Relaxed structures from a DFT study of a free-standing (001) film of 6 cation layers cut from non-polar orthorhombic (Pbcn) ZrO2; indexed on a 5.0 × 5.6 × 5.2 Å cell, with 1 H2O taken up on each face per 28 Å² cell

They can include metastable forms, forms that only their symmetry keeps from distorting, and reference structures, such as a clean host or a free molecule. Many lattices were held, and may come from another functional. Learned potentials proposed many of the starting structures, and made any amorphous part.

A film (4 H, 26 O and 12 Zr atoms), relaxed in r2SCAN+rVV10:
42
Lattice="5.0287 0 0 0 5.615 0 0 0 32.4" pbc="T T F"
H 1.021 0.838 7.003
O 1.249 0.728 7.927
H 2.745 0.184 8.318
O 3.464 5.245 8.74
O 3.882 2.377 8.86
Zr 0.004 0.927 9.545
Zr 2.66 3.619 9.773
O 1.002 4.809 10.452
O 1.461 2.063 10.558
O 3.989 0.588 11.398
O 3.566 3.405 11.495
Zr 2.55 1.643 12.331
Zr 0.056 4.542 12.282
O 1.332 3.255 13.242
O 1.203 0.437 13.258
O 3.647 2.23 13.986
O 3.891 5.057 13.951
Zr 0.013 1.069 14.904
Zr 2.505 3.877 14.872
O 1.125 5.037 15.846
O 1.386 2.231 15.855
O 3.64 3.383 16.545
O 3.901 0.577 16.554
Zr 2.521 1.737 17.528
Zr 5.013 4.546 17.495
O 1.135 0.557 18.449
O 1.378 3.384 18.414
O 3.823 5.177 19.142
O 3.693 2.36 19.157
Zr 4.969 1.073 20.118
Zr 2.475 3.972 20.068
O 1.46 2.209 20.904
O 1.037 5.027 21.002
O 3.564 3.552 21.842
O 4.023 0.805 21.948
Zr 2.366 1.995 22.626
Zr 5.021 4.687 22.854
O 1.144 3.238 23.539
O 1.562 0.369 23.66
H 2.281 5.43 24.082
O 3.777 4.887 24.473
H 4.007 4.781 25.397
